Computed values

compound	symmetry	functional	remark	result
Ni2MnCl6	C2/m	HSE06	-	calculated direct band gap 3.71 eV
triclinic KAgS2O8	P-1	HSE06	-	calculated direct band gap 2.17 eV; bandgap calculated with spin–orbit coupling (SOC) 2.08 eV
orthorhombic CsBa2UO5 (cesium barium uranium oxide)	Immm	HSE06	-	calculated direct band gap 3.47 eV
LiAgBa2Br6	P21/c	HSE06	-	calculated direct band gap 4.47 eV; bandgap calculated with spin–orbit coupling (SOC) 4.45 eV
orthorhombic Pb2CuUS5 (lead copper uranium sulfide)	Cmc2_1	HSE06	-	calculated direct band gap 1.32 eV
orthorhombic lithium orthogermanate (Li4GeO4)	Cmcm	GW (G0W0 from r2SCAN)	-	calculated direct band gap 7.69 eV; quasi-particle pole strength at the valence band top 0.79; quasiparticle weight at the conduction band minimum 0.85; bandgap calculated with spin–orbit coupling (SOC) 7.69 eV; calculated min. direct gap (incl. SOC) 7.69 eV
KLaZrO4	P-421m	HSE06	-	calculated direct band gap 5.26 eV; bandgap calculated with spin–orbit coupling (SOC) 5.22 eV
triclinic Co2V3WP6O24	P1	HSE06	-	calculated direct band gap 2.16 eV
orthorhombic SrBi3CuS6 (strontium bismuth copper sulfide)	Pmc2_1	HSE06	-	calculated direct band gap 1.50 eV; bandgap calculated with spin–orbit coupling (SOC) 0.96 eV; calculated min. direct gap (incl. SOC) 0.97 eV
orthorhombic LiNd4AgO8 (lithium neodymium silver oxide)	Cmmm	r²SCAN	4f levels left out	calculated direct band gap 1.38 eV
orthorhombic Rb3PbCl5 (rubidium lead chloride)	Pnma	HSE06	-	calculated direct band gap 5.45 eV; bandgap calculated with spin–orbit coupling (SOC) 4.68 eV; calculated min. direct gap (incl. SOC) 4.68 eV
monoclinic AgRuF7 (silver ruthenium fluoride)	P2_1/c	HSE06	-	calculated direct band gap 2.68 eV
orthorhombic Rb2BeMnS4 (rubidium beryllium manganese sulfide)	Fddd	HSE06	-	calculated direct band gap 1.47 eV
monoclinic Rb5NpS6 (rubidium neptunium sulfide)	C2/m	HSE06	-	calculated direct band gap 1.83 eV; bandgap calculated with spin–orbit coupling (SOC) 1.45 eV; calculated min. direct gap (incl. SOC) 1.52 eV
trigonal CuMnPtO6 (copper manganese platinum oxide)	P-31c	HSE06	-	calculated direct band gap 0.16 eV
Rb2YNpS4	P2/m	HSE06	-	calculated direct band gap 2.02 eV
ErCuO3	Pbcm	r²SCAN	4f levels left out	calculated direct band gap 1.55 eV
monoclinic KCr5S8 (potassium chromium sulfide)	C2/m	HSE06	-	calculated direct band gap 2.18 eV
monoclinic CuInHfSe3 (copper indium hafnium selenide)	P2_1/m	HSE06	-	calculated direct band gap 1.25 eV; bandgap calculated with spin–orbit coupling (SOC) 1.02 eV; calculated min. direct gap (incl. SOC) 1.22 eV
cubic antiperovskite Sr3AsN	-	HSE06	-	calculated direct band gap 1.22 eV; bandgap calculated with spin–orbit coupling (SOC) 1.21 eV
orthorhombic Zr2O9As2	Cmce	HSE06	-	calculated direct band gap 6.20 eV; bandgap calculated with spin–orbit coupling (SOC) 6.20 eV
monoclinic C3H6CdO6	C2/c	HSE06	-	calculated direct band gap 6.03 eV; bandgap calculated with spin–orbit coupling (SOC) 6.02 eV
monoclinic KHBr	C2/m	HSE06	-	calculated direct band gap 6.20 eV; bandgap calculated with spin–orbit coupling (SOC) 6.12 eV
Rb3AlF6	C2/m	HSE06	-	calculated direct band gap 8.62 eV; bandgap calculated with spin–orbit coupling (SOC) 8.52 eV
monoclinic Rb2Y2US6 (rubidium yttrium uranium sulfide)	C2/m	r2SCAN+rVV10	-	calculated direct band gap 0.97 eV; bandgap calculated with spin–orbit coupling (SOC) 0.85 eV
K2PbCdCl6	P4mm	HSE06	-	calculated direct band gap 4.09 eV; bandgap calculated with spin–orbit coupling (SOC) 3.00 eV; calculated min. direct gap (incl. SOC) 3.36 eV
rhombohedral PbLa3O6 (lead lanthanum oxide)	R-3	r²SCAN	-	calculated direct band gap 2.38 eV; bandgap calculated with spin–orbit coupling (SOC) 2.23 eV
ZnInBr3	P1	HSE06	-	calculated direct band gap 3.74 eV; bandgap calculated with spin–orbit coupling (SOC) 3.63 eV
cubic K2BiNpO6 (potassium bismuth neptunium oxide)	Fm-3m	HSE06	-	calculated direct band gap 2.05 eV; bandgap calculated with spin–orbit coupling (SOC) 1.58 eV; calculated min. direct gap (incl. SOC) 1.87 eV
triclinic CoOs(NH3)6(SCN)6	P-1	HSE06	-	calculated direct band gap 1.49 eV
EuSnTeO6	P312	HSE06	-	calculated direct band gap 0.20 eV
monoclinic Tl2Y2HfSe6 (thallium yttrium hafnium selenide)	C2/m	r2SCAN+rVV10	-	calculated direct band gap 2.09 eV; bandgap calculated with spin–orbit coupling (SOC) 1.32 eV